Calculated properties

| crystal | system | method | remark | initial-state O 1s core-level shift (CLS) from the mean O binding energy in the defect-free film [eV] | initial-state O 1s core-level binding energy shift relative to the same atom in the defect-free structure [eV] |
|---|---|---|---|---|---|
| amorphous InGaZnO4 with a low mass density of 4.75 g cm⁻³ | O atom (bonded to 2 In, 1 Ga and 1 Zn; to 1 In, 1 Ga and 1 Zn without the defect; 2.98 Å from the defect) at an O vacancy (charge +2; the missing O was bonded to 1 In and 1 Ga; nearest metals In at 2.4 Å, Ga at 2.5 Å, In at 3.0 Å, Ga at 3.3 Å and Zn at 3.3 Å) | r2SCAN meta-GGA | not checked against measurements; a learned potential made the glass; includes a lasting rearrangement of the glass; without the cell's charged background, about 0.2 eV higher per unit of positive charge; with the core hole its sign may differ | 0.48 | 0.39 |